Simulation summary

crystal & system & theory & remark & segregation energy ΔE$_{seg}$ from a bulk Ru substitutional site (negative if bound) [eV] \\
\hline
Re at the symmetric [1$\bar{2}$10] tilt grain boundary with (10$\bar{1}$2) boundary plane in hcp Ru & substituting on the most compressed Ru site, one solute atom per 0.69 nm² & DFT (r2SCAN) & this method missed its lab check & -0.02 \\